We ran DFT (r2SCAN) on GdCuGa (Pnma) and found that its density is 8.40 g/cm³, its energy above competing phases is -18 meV/atom, its cohesive energy is 4.10 eV/atom and its states at Fermi level is 0.56 per eV per atom.
We ran DFT (r2SCAN) on Ru2MnSn (Fm-3m) and found that its formation energy is -0.22 eV per atom.
When MgPt (Pm-3m) is calculated with DFT (PBE), the density is 11.45 g/cm³, the cohesive energy is 4.34 eV/atom and the states at Fermi level is 0.48 per eV per atom.
Measurements on Bi2Ge3Te6 (R-3m) find a formation enthalpy of -234 kJ/mol. When Bi2Ge3Te6 (R3m) is calculated with r2SCAN+D4, the formation energy is -0.11 eV per atom.
When Tl3InS4 (P-3m1) is calculated with r2SCAN+rVV10, the net magnetic moment is 0.00 μB per atom.
When Cs2ScRe(CN)6 (Fm-3m) (no spin) is calculated with DFT (r2SCAN), the formation energy is -0.53 eV per atom.
We ran DFT (r2SCAN) on Li2NiSi (F-43m) and found that its density is 3.67 g/cm³, its energy above competing phases is 43 meV/atom, its cohesive energy is 3.46 eV/atom and its states at Fermi level is 0.40 per eV per atom.
We ran DFT (r2SCAN) on CuMnO3 (R3c) and found that its formation energy is -1.42 eV per atom.
When Cs2TlSbI6 (R-3) is calculated with DFT (r2SCAN), the formation energy is -1.04 eV per atom.
We ran r2SCAN+U on Sr4NiTaO8 (Cmmm) and found that its formation energy is -2.90 eV per atom.
We ran DFT (r2SCAN) on Cs2CuAs2O7 (Imm2) and found that its volume is 24.2 Å³ per atom.
When CrTeBr (Pmmn) is calculated with r2SCAN+rVV10, the theoretical band gap is 0.00 eV.